DFT results

BiSr2H (space group P4/mmm) by r²SCAN+rVV10 → formation energy per atom -0.90 eV per atom
BaCa2 (space group I4/mmm) by DFT-r2SCAN → volume per atom 50.4 Å^3/atom
NaCuZrS3 (space group Cmcm) by DFT-r2SCAN → formation energy per atom -1.41 eV per atom
Ti3CrRbO8 (space group Cm) by r²SCAN+rVV10 → theoretical density 4.50 g/cm3, signed distance to the hull of all other phases (positive above) 1 meV/atom, cohesive energy 6.33 eV per atom
GaFeSr2O5 (space group Ima2) by DFT-PBEsol → total magnetic moment per atom 0.00 Bohr magnetons per atom
Ag2HgSI2 (space group C2221) by DFT-r2SCAN → total magnetic moment per atom 0.00 Bohr magnetons per atom
purple gold (Al2Au) by DFT-r2SCAN → theoretical density 7.68 g/cm3, signed distance to the hull of all other phases (positive above) -183 meV/atom, cohesive energy 4.02 eV per atom, DOS at E_F 0.29 per eV per atom [observed: density = 7.71 g/cm³ (fcc, X-ray density from lattice constant)]
PdLi6Br8 (space group I4/mmm), treated as non-magnetic by r²SCAN+rVV10 → theoretical band gap 0.70 eV
Ba2ZrO3(TeO3) (space group R3) by DFT-HSE06 → total magnetic moment per atom 0.00 Bohr magnetons per atom
MnBaNa3O5 (space group P1) by DFT-r2SCAN → volume per atom 14.1 Å^3/atom
ScAuO2 (space group R-3m) by a learned potential, quasi-harmonic to first order, on a structure that the potential relaxed and DFT didn't → α_c (300 K, MLIP) 0.1 ppm/K
NaVO2 (space group R-3m) by DFT-r2SCAN → theoretical density 4.26 g/cm3
Ru4MnSi3 (space group Im-3m) by DFT-PBE → formation energy per atom -0.55 eV per atom
KAgHgC3N3 (space group C2/m) by r²SCAN+rVV10 → total magnetic moment per atom 0.00 Bohr magnetons per atom
CaCs2Cl4 (space group Pbam) by DD-r²SCANH with spin-orbit coupling → theoretical band gap 8.22 eV
Ba3SiO3 (space group I-42m) by the Wannier-Mott model (on r²SCAN's masses and permittivity) (remark: by the Wannier-Mott model) → theoretical excitonic binding energy entering the optical bandgap 0.05 eV
KAgO2 (space group Cmcm) by DFT-r2SCAN → mass loss as O2 in the first decomposition step 8.9 %
Pd2MnV (space group I4/mmm) by DFT-r2SCAN → formation energy per atom -0.38 eV per atom
NiYP (space group P63/mmc) by DFT-r2SCAN → elastic shear modulus 67 GPa, Young modulus 173 GPa
αII-VO5P by DFT-HSE06 → theoretical band gap 3.65 eV
PdMgSi (space group Pnma) by DFT-r2SCAN → total magnetic moment per atom 0.00 Bohr magnetons per atom
MnCuF4 (space group Pmc21) by r²SCAN+U → formation energy per atom -2.31 eV per atom
VHfSi (space group P4/nmm) by DFT-r2SCAN → total magnetic moment per atom 0.00 Bohr magnetons per atom
NiNb4P (space group P4/mcc) by DFT-PBE → volume per atom 15.8 Å^3/atom